Computed values

hexagonal lanthanum(III) oxide, N incorporated on the O sublattice next to Ge incorporated on the La sublattice (N$_{\mathrm{O}}$–Ge$_{\mathrm{La}}$), charge +3, spin 1/2, on the O site with 4 La at a mean 2.39 Å, about C1 symmetry, nucleus: La with 6 O at 2.29 to 2.76 Å and 1 N at 2.71 Å, 2.71 Å from the atom with the most spin
functional: DD-PBE0 on HSE06 geometries
remark: the isotropic part lacks core polarization
isotropic ¹³⁹La hyperfine coupling a: -5.22 MHz
axial ¹³⁹La hyperfine coupling b (A∥ = a + 2b): 4.06 MHz